{"formula": "single P-for-Si substitution in the terminating Si plane of IrSi(011)", "case": "axis convention b < a < c", "xc": "rev-vdW-DF2", "remark": "this method missed its lab check on pure metals", "substitution energy (P taken from gaseous PH3 minus 3/2 H2, Si returned to solid Si) [eV]": -0.38, "segregation energy (from the like site 4.5 Å deep, negative if this site is favored) [eV]": -0.40}
{"formula": "substitutional Mg on one Al site 4.0 Å below the Al-terminated Al3Ti(110) surface", "xc": "RPBE on rescaled rev-vdW-DF2 geometries", "remark": "the same calculation in rev-vdW-DF2 missed its lab check on pure metals", "substitution energy (Mg taken from solid Mg, Al returned to solid Al) [eV]": 1.02}
{"formula": "substitutional Mo atom in the top layer of W(110)", "xc": "RPBE on rescaled rev-vdW-DF2 geometries", "remark": "the same calculation in rev-vdW-DF2 missed its lab check on pure metals", "substitution energy (Mo taken from solid Mo, W returned to solid W) [eV]": -0.18, "segregation energy (from the like site 4.4 Å deep, negative if this site is favored) [eV]": -0.15}
{"formula": "substitutional W on one Sc site 2.6 Å below the Sc-terminated ScSi(010) surface", "case": "axes c < a < b", "xc": "r2SCAN+rVV10 on rescaled rev-vdW-DF2 geometries", "remark": "the same calculation in rev-vdW-DF2 missed its lab check on pure metals; run without spin, though it may be magnetic", "substitution energy (W taken from solid W, Sc returned to solid Sc) [eV]": 2.43}
{"formula": "In in place of one Si atom 1.4 Å below the Si-terminated MnP-type RhSi(011) surface", "case": "axes b < a < c, In relaxes off the site", "xc": "rev-vdW-DF2", "remark": "this method missed its lab check on pure metals", "substitution energy (In taken from gaseous InH3 minus 3/2 H2, Si returned to solid Si) [eV]": -0.37, "segregation energy (from the like site 4.2 Å deep, negative if this site is favored) [eV]": -0.32}
{"formula": "Si/Ti-terminated Ti5Si3(0001) with one Ti atom 0.2 Å below the surface replaced by N", "case": "structural relaxation displaces nitrogen from the site", "xc": "r2SCAN+rVV10 on rescaled rev-vdW-DF2 geometries", "remark": "the same calculation in rev-vdW-DF2 missed its lab check on pure metals; the slab may have a lower magnetic state", "substitution energy (N taken from gaseous NH3 minus 3/2 H2, Ti returned to solid Ti) [eV]": -0.89, "segregation energy (from the like site 5.1 Å deep, negative if this site is favored) [eV]": -1.80}
{"formula": "Mg_Al defect 2.5 Å beneath the Al/Sc-terminated (111) surface of Al3Sc", "xc": "BEEF-vdW on rescaled rev-vdW-DF2 geometries", "remark": "the same calculation in rev-vdW-DF2 missed its lab check on pure metals", "substitution energy (Mg taken from solid Mg, Al returned to solid Al) [eV]": 0.67, "segregation energy (from the like site 4.9 Å deep, negative if this site is favored) [eV]": 0.07}
{"formula": "Pd(100) slab with a single Sb-for-Pd substitution at 1.9 Å depth", "xc": "rev-vdW-DF2", "remark": "this method missed its lab check on pure metals", "substitution energy (Sb taken from gaseous SbH3 minus 3/2 H2, Pd returned to solid Pd) [eV]": -3.54, "segregation energy (from the like site 3.9 Å deep, negative if this site is favored) [eV]": -0.07}
{"formula": "C_Ni defect 3.3 Å beneath the Ni/Si-terminated (010) surface of NiSi", "case": "b < a < c setting, C relaxes off-site", "xc": "RPBE on rescaled rev-vdW-DF2 geometries", "remark": "the same calculation in rev-vdW-DF2 missed its lab check on pure metals", "substitution energy (C taken from gaseous CH4 minus 2 H2, Ni returned to ferromagnetic solid Ni) [eV]": 4.55, "segregation energy (from the like site 5.0 Å deep, negative if this site is favored) [eV]": -0.24}
{"formula": "substitutional In atom in the top layer of Ru(10-10)", "xc": "r2SCAN+rVV10 on rescaled rev-vdW-DF2 geometries", "remark": "the same calculation in rev-vdW-DF2 missed its lab check on pure metals", "substitution energy (In taken from gaseous InH3 minus 3/2 H2, Ru returned to solid Ru) [eV]": -3.63, "segregation energy (from the like site 4.6 Å deep, negative if this site is favored) [eV]": -2.56}
{"formula": "Ir(100) slab with a single Cu-for-Ir substitution at 3.8 Å depth", "xc": "r2SCAN+rVV10 on rescaled rev-vdW-DF2 geometries", "remark": "the same calculation in rev-vdW-DF2 missed its lab check on pure metals; the real surface reconstructs, unlike this one", "substitution energy (Cu taken from solid Cu, Ir returned to solid Ir) [eV]": 0.45}
{"formula": "Si in place of one Ti atom in the top plane of the Si/Ti-terminated C54-TiSi2(131) surface", "case": "axes a < b < c", "xc": "RPBE on rescaled rev-vdW-DF2 geometries", "remark": "the same calculation in rev-vdW-DF2 missed its lab check on pure metals", "substitution energy (Si taken from solid Si, Ti returned to solid Ti) [eV]": 1.36, "segregation energy (from the like site 4.6 Å deep, negative if this site is favored) [eV]": -2.35}
{"formula": "Mo_Nb substitutional defect in amorphous Ni60Nb40", "case": "averaged over the different sites", "xc": "PBEsol on r2SCAN geometries", "remark": "not checked against measurements; a learned potential made the glass; only 2 sites gave a value", "substitution energy (against bulk Mo and bulk Nb) [eV]": 0.45}
{"formula": "Ta in place of one Zr atom 4.3 Å below the Si-terminated ZrSi2(021) surface", "case": "axes c < a < b", "xc": "BEEF-vdW on rescaled rev-vdW-DF2 geometries", "remark": "the same calculation in rev-vdW-DF2 missed its lab check on pure metals", "substitution energy (Ta taken from solid Ta, Zr returned to solid Zr) [eV]": 1.00, "segregation energy (from the like site 4.6 Å deep, negative if this site is favored) [eV]": -0.01}
{"formula": "B in place of one Ni atom in the top plane of the ferromagnetic Ni(100) surface", "xc": "rev-vdW-DF2", "remark": "this method missed its lab check on pure metals", "substitution energy (B taken from gaseous BH3 minus 3/2 H2, Ni returned to ferromagnetic solid Ni) [eV]": -1.29, "segregation energy (from the like site 5.2 Å deep, negative if this site is favored) [eV]": -0.85}
{"formula": "S substituting for one Al atom in the first atomic layer of Al-terminated γ-TiAl(110)", "case": "indexed on the four-atom unit cell", "xc": "r2SCAN+rVV10 on rescaled rev-vdW-DF2 geometries", "remark": "the same calculation in rev-vdW-DF2 missed its lab check on pure metals; the slab may have a lower magnetic state", "substitution energy (S taken from gaseous H2S minus H2, Al returned to solid Al) [eV]": -1.49, "segregation energy (from the like site 5.5 Å deep, negative if this site is favored) [eV]": -1.86}
{"formula": "Al/Ni-terminated NiAl(110) with one Ni atom 4.2 Å below the surface replaced by Ag", "xc": "BEEF-vdW on rescaled rev-vdW-DF2 geometries", "remark": "the same calculation in rev-vdW-DF2 missed its lab check on pure metals", "substitution energy (Ag taken from solid Ag, Ni returned to ferromagnetic solid Ni) [eV]": 1.88}
{"formula": "Nb_Si in the topmost plane of tetragonal MoSi2(112) (Si termination)", "xc": "r2SCAN+rVV10 on rescaled rev-vdW-DF2 geometries", "remark": "the same calculation in rev-vdW-DF2 missed its lab check on pure metals", "substitution energy (Nb taken from solid Nb, Si returned to solid Si) [eV]": 1.16, "segregation energy (from the like site 4.4 Å deep, negative if this site is favored) [eV]": -0.51}
{"formula": "substitutional Ag on one Si site 0.4 Å below the Si-terminated TaSi2(10-12) surface", "xc": "RPBE on rescaled rev-vdW-DF2 geometries", "remark": "the same calculation in rev-vdW-DF2 missed its lab check on pure metals", "substitution energy (Ag taken from solid Ag, Si returned to solid Si) [eV]": 0.98, "segregation energy (from the like site 4.2 Å deep, negative if this site is favored) [eV]": -1.39}
{"formula": "Rh(100) slab with a single S-for-Rh substitution at 1.8 Å depth", "case": "structural relaxation displaces sulfur from the site", "xc": "r2SCAN+rVV10 on rescaled rev-vdW-DF2 geometries", "remark": "the same calculation in rev-vdW-DF2 missed its lab check on pure metals; metastable, as the impurity lies over 1 eV lower away from the site", "substitution energy (S taken from gaseous H2S minus H2, Rh returned to solid Rh) [eV]": 0.06, "segregation energy (from the like site 3.7 Å deep, negative if this site is favored) [eV]": -1.20}
{"formula": "substitutional Ti on one Si site 0.4 Å below the Si-terminated NbSi2(10-12) surface", "xc": "rev-vdW-DF2", "remark": "this method missed its lab check on pure metals", "substitution energy (Ti taken from solid Ti, Si returned to solid Si) [eV]": 1.00, "segregation energy (from the like site 4.1 Å deep, negative if this site is favored) [eV]": 0.03}
{"formula": "F in place of one Co atom 2.1 Å below the Al/Co-terminated CoAl(110) surface", "case": "F relaxes off the site", "xc": "rev-vdW-DF2", "remark": "this method missed its lab check on pure metals; metastable, as the impurity lies over 1 eV lower away from the site", "substitution energy (F taken from gaseous HF minus ½ H2, Co returned to ferromagnetic solid Co) [eV]": 1.82, "segregation energy (from the like site 4.1 Å deep, negative if this site is favored) [eV]": -0.55}
{"formula": "CsCl-type RuSi(110) slab with one Ga-for-Si substitution 2.1 Å below its Ru/Si-terminated surface", "xc": "RPBE on rescaled rev-vdW-DF2 geometries", "remark": "the same calculation in rev-vdW-DF2 missed its lab check on pure metals", "substitution energy (Ga taken from gaseous GaH3 minus 3/2 H2, Si returned to solid Si) [eV]": -0.46, "segregation energy (from the like site 4.2 Å deep, negative if this site is favored) [eV]": 0.15}
{"formula": "Ti in place of one Al atom in the top plane of the Al-terminated RuAl(100) surface", "xc": "RPBE on rescaled rev-vdW-DF2 geometries", "remark": "the same calculation in rev-vdW-DF2 missed its lab check on pure metals", "substitution energy (Ti taken from solid Ti, Al returned to solid Al) [eV]": -0.23, "segregation energy (from the like site 5.8 Å deep, negative if this site is favored) [eV]": 0.36}